{"compound": "cobalt distannide", "space_group": "I4/mcm", "system": "-1.2% strain applied along the [100] axis", "method": "TM", "density of electronic states g(E) within roughly 0.2 eV on either side of the Fermi level [states/eV per atom]": 0.454, "energy relative to the unstrained structure [meV per atom]": 1.993, "uniaxial tensile stress (negative in compression) [GPa]": -2.685}